Within r2SCAN+rVV10, the etch step (*O)SiF3 + HF(g) → *OH + SiF4(g) (HF breaking the last Si-O back bond) on single-silanol-terminated (101) surface of α-cristobalite SiO$_{2}$ with a hydroxyl density of 4.9 nm⁻² (computational cell spanning 1.63 nm² in the surface plane) is found to have a calculated thin-slab bandgap (before the etch step, surface states included) of 6.68 eV, a calculated electronic gap of the thin slab model at the TS geometry, counting surface states of 6.74 eV and a calculated E$_{g}$ (thin slab with surface states, after the step, any gaseous product desorbed) of 6.72 eV.
The etch step SOCl2(g) → Cl (on 1 Si) + SOCl (on 1 Si) (SOCl2 breaking its S-Cl bond) on pristine Si(100) in the p(2×2) asymmetric-dimer structure (computational cell spanning 1.18 nm² in the surface plane) was studied in HSE06-D3(BJ)//r2SCAN+rVV10 (remark: its k-points omit Γ, so the gap may be too wide), where its calculated thin-slab bandgap (before the etch step, surface states included) equals 0.80 eV, its pre-reaction highest occupied energy level of the slab with respect to vacuum equals -5.50 eV and its E$_{LUMO}$ − E$_{vac}$ of the slab before reaction equals -4.70 eV.